{"compound": "BaMg2Si2O7", "space_group": "C2/c", "system": "-1% uniaxial strain along [100]", "method": "rigid-ion Morse (force field)", "energy relative to the unstrained cell [meV/atom]": 0.270, "uniaxial stress, positive in tension [GPa]": -0.653}
{"compound": "COSe", "space_group": "R3m", "system": "+1.5% biaxial strain in the (10-10) plane", "method": "rVV10", "energy relative to the unstrained cell [meV/atom]": 0.765, "mean in-plane stress, positive in tension [GPa]": 0.343}
{"compound": "LaYTa2O8", "space_group": "P2", "system": "+3.6% shear strain between [010] and [001]", "method": "PBEsol", "energy relative to the unstrained cell [meV/atom]": 3.293, "shear stress [GPa]": 2.276}
{"compound": "L12 TiCo3", "space_group": "Pm-3m", "system": "-3% biaxial strain in the (110) plane", "method": "PET-OMat-S (machine-learned potential)", "energy relative to the unstrained cell [meV/atom]": 25.19, "mean in-plane stress, positive in tension [GPa]": -12.55}
{"compound": "Mn8Co10NiPd", "space_group": "I4/mmm", "system": "+2.4% biaxial strain in the (001) plane, other dimensions held", "method": "PET-OMat-S (machine-learned potential)", "energy relative to the unstrained cell [meV/atom]": 14.98, "mean in-plane stress, positive in tension [GPa]": 8.210}
{"compound": "AgCu2BiF8", "space_group": "I-4", "system": "-3.6% uniaxial strain along [110]", "method": "PBEsol", "energy relative to the unstrained cell [meV/atom]": 4.988, "uniaxial stress, positive in tension [GPa]": -2.408}
{"compound": "Zr3InN", "space_group": "Pm-3m", "system": "-3% uniaxial strain along [001]", "method": "PBEsol", "remark": "doubtful", "energy relative to the unstrained cell [meV/atom]": 2.481}
{"compound": "TaC", "space_group": "P-62m", "system": "-3% biaxial strain in the (10-10) plane, other dimensions held", "method": "MACE-MPA-0 (machine-learned potential)", "energy relative to the unstrained cell [meV/atom]": 47.48, "mean in-plane stress, positive in tension [GPa]": -22.36}
{"compound": "BaCa3Ge4O12", "space_group": "Pm", "system": "-3.6% biaxial strain in the (100) plane, other dimensions held", "method": "PET-OMat-S (machine-learned potential)", "remark": "doubtful", "energy relative to the unstrained cell [meV/atom]": 38.81, "mean in-plane stress, positive in tension [GPa]": -16.68}
{"compound": "HfSi4C4Sn", "space_group": "Cm", "system": "-3% biaxial strain in the (001) plane", "method": "GAM", "energy relative to the unstrained cell [meV/atom]": 22.52, "mean in-plane stress, positive in tension [GPa]": -8.943}
{"compound": "MnFe", "space_group": "Cmmm", "system": "-1.2% biaxial strain in the (010) plane", "method": "MEAM (force field)", "energy relative to the unstrained cell [meV/atom]": 1.498, "mean in-plane stress, positive in tension [GPa]": -1.713}
{"compound": "Hf2O3", "space_group": "C2/m", "system": "-0.75% uniaxial strain along [010]", "method": "PET-OMAD-S (machine-learned potential)", "energy relative to the unstrained cell [meV/atom]": 0.523, "uniaxial stress, positive in tension [GPa]": -1.740}
{"compound": "AgC2N3", "space_group": "Cmcm", "system": "-1% uniaxial strain along [001]", "method": "r2SCAN", "energy relative to the unstrained cell [meV/atom]": 0.163, "uniaxial stress, positive in tension [GPa]": -0.337}
{"compound": "CoSnO3", "space_group": "R-3", "system": "-2% uniaxial strain along [0001]", "method": "PET-OMat-S (machine-learned potential)", "energy relative to the unstrained cell [meV/atom]": 2.127, "uniaxial stress, positive in tension [GPa]": -2.881}
{"compound": "CdZn4Se3Te2", "space_group": "Cm", "system": "+1.6% biaxial strain in the (001) plane, other dimensions held", "method": "r2SCAN", "energy relative to the unstrained cell [meV/atom]": 5.027, "mean in-plane stress, positive in tension [GPa]": 1.861}
{"compound": "VCo3", "space_group": "P63/mmc", "system": "-2% biaxial strain in the (10-10) plane", "method": "MACE-MPA-0 (machine-learned potential)", "energy relative to the unstrained cell [meV/atom]": 12.48, "mean in-plane stress, positive in tension [GPa]": -9.549}
{"compound": "Mg2CdZnO4", "space_group": "Pm", "system": "+0.8% uniaxial strain along [100]", "method": "MACE-MPA-0+D3(BJ) (machine-learned potential)", "energy relative to the unstrained cell [meV/atom]": 0.279, "uniaxial stress, positive in tension [GPa]": 0.872}
{"compound": "3R-AgInO2", "system": "+2.4% shear strain between [11-20] and [0001]", "method": "PBEsol", "energy relative to the unstrained cell [meV/atom]": 0.282, "shear stress [GPa]": 0.271}
{"compound": "SnSi2", "space_group": "Pmna", "system": "+3% uniaxial strain along [010], other dimensions held", "method": "GFN1-xTB (tight binding)", "energy relative to the unstrained cell [meV/atom]": 8.334, "uniaxial stress, positive in tension [GPa]": 3.376}
{"compound": "Cs2SeS2", "space_group": "Cmc21", "system": "-3% uniaxial strain along [001]", "method": "SOGGA11", "remark": "doubtful: it relaxed to a cell whose proportions differ from the given one's by over 8%", "energy relative to the unstrained cell [meV/atom]": 1.357, "uniaxial stress, positive in tension [GPa]": -0.204}
{"compound": "Pt2Al3", "space_group": "P-3m1", "system": "+1.5% shear strain between [0001] and [1-100]", "method": "CHGNet 0.3.0 (machine-learned potential)", "energy relative to the unstrained cell [meV/atom]": 0.263, "shear stress [GPa]": 0.275}
{"compound": "AuAgS4", "space_group": "P2/c", "system": "+2% biaxial strain in the (001) plane", "method": "PBEsol", "energy relative to the unstrained cell [meV/atom]": 3.512, "mean in-plane stress, positive in tension [GPa]": 1.452}
{"compound": "Ga2Al4P5As", "space_group": "P3m1", "system": "-1.5% biaxial strain in the (0001) plane", "method": "r²SCAN+D3(BJ)", "energy relative to the unstrained cell [meV/atom]": 6.190, "mean in-plane stress, positive in tension [GPa]": -3.198}
{"compound": "PdAg2Se", "space_group": "Cmcm", "system": "-2.25% biaxial strain in the (001) plane", "method": "PET-OMAD-S (machine-learned potential)", "energy relative to the unstrained cell [meV/atom]": 7.115, "mean in-plane stress, positive in tension [GPa]": -2.873}
{"compound": "Mg3BN3", "space_group": "P4/mmm", "system": "+0.75% biaxial strain in the (100) plane", "method": "r2SCAN", "energy relative to the unstrained cell [meV/atom]": 1.112, "mean in-plane stress, positive in tension [GPa]": 2.475}
{"compound": "Fe5Co5PtNi", "space_group": "Imm2", "system": "-1% biaxial strain in the (001) plane", "method": "MACE-MPA-0 (machine-learned potential)", "energy relative to the unstrained cell [meV/atom]": 0.853, "mean in-plane stress, positive in tension [GPa]": -1.102}
{"compound": "Ruddlesden-Popper Sr2TiO4", "system": "+1% biaxial strain in the (001) plane", "method": "rigid-ion Morse (force field)", "energy relative to the unstrained cell [meV/atom]": 1.594, "mean in-plane stress, positive in tension [GPa]": 1.802}
{"compound": "SnS2", "space_group": "P21/c", "system": "-2% biaxial strain in the (100) plane", "method": "rev-vdW-DF2", "energy relative to the unstrained cell [meV/atom]": 2.981, "mean in-plane stress, positive in tension [GPa]": -0.798}
{"compound": "Cr6IrRh", "space_group": "Pm-3", "system": "+1% biaxial strain in the (001) plane", "method": "r2SCAN", "remark": "doubtful", "energy relative to the unstrained cell [meV/atom]": 3.704}
{"compound": "SnPt2O6", "space_group": "C2/m", "system": "+4.5% shear strain between [001] and [010]", "method": "SevenNet-l3i5+D3(BJ) (machine-learned potential)", "energy relative to the unstrained cell [meV/atom]": 3.299, "shear stress [GPa]": 1.844}
{"compound": "TiRuSi", "space_group": "Pnma", "system": "+1% uniaxial strain along [010]", "method": "r2SCAN", "energy relative to the unstrained cell [meV/atom]": 0.713, "uniaxial stress, positive in tension [GPa]": 1.623}
{"compound": "Co4PtNi3", "space_group": "C2/m", "system": "-2.25% biaxial strain in the (100) plane", "method": "MACE-MPA-0 (machine-learned potential)", "energy relative to the unstrained cell [meV/atom]": 18.93, "mean in-plane stress, positive in tension [GPa]": -12.24}